Calculated properties

Crystal	Symmetry	Theory	Volume [Å³/atom]
Zn₅Ag₆	C2/m	r²SCAN	16.2
MnTaB₂	Pnma	r²SCAN	9.8
Ag₂TlAsCl₆	R3	r2SCAN+rVV10	25.8
RaSnB₂O₆	R-3	r²SCAN	13.4
MgCu4Sn-type Ni₄MgLa	-	r²SCAN	14.8
AlIn₂BiS₆	C2/c	r2SCAN+rVV10	25.0
Rb2Hg2PdI4	I4/mmm	r2SCAN+rVV10	35.2
MgTe2F10	Ibam	r2SCAN+rVV10	13.5
AuInZrTe3	Cmcm	r2SCAN+rVV10	27.6
GaMnZr₂	P4/mmm	r²SCAN	18.9
PuLa₂O₆	Immm	r²SCAN	14.2
Fe4Pd15Zn	P4/mmm	r²SCAN	14.4
CsTl4Sb2	Cmmm	r2SCAN+rVV10	34.8
Ga₃Pt₄NiLa₂	P-4m2	r²SCAN	18.9
TaHTe₂	R3m	r2SCAN+rVV10	20.6
ReK₄N₃	C2/c	r²SCAN	22.6
Rh₆Mn₅Si	Immm	r²SCAN	13.7
YbRbSb	P4/nmm	r2SCAN+rVV10	39.4
CrMn2B6	Immm	r²SCAN	7.3
Al₂EuTe₄	P4/nbm	r2SCAN+rVV10	32.1
CdPH	Ama2	r²SCAN	18.5
In₈Ca₃	C2/m	r²SCAN	27.2
Bi₃Pd₄Ba₂Li	P-4m2	r2SCAN+rVV10	24.9
Zn₂Pd₂MgSr	P-3m1	r²SCAN	20.2